Computed values

HSE06 on r²SCAN geometries run on melt-quenched amorphous InGaZnO4 (quench rate 270 K/ps), O atom (bonded to 1 In and 2 Ga; 2.32 Å from the defect) at an O vacancy holding one H (charge +1; as H on metal; the missing O was bonded to 1 In, 1 Ga and 2 Zn; nearest metals Ga at 1.9 Å, Zn at 2.0 Å, In at 2.1 Å, Zn at 2.6 Å and Ga at 3.5 Å) (remark: such values missed their lab check; a learned potential made the glass) finished: C_Q (e²qQ/h) of ¹⁷O = 5.89 MHz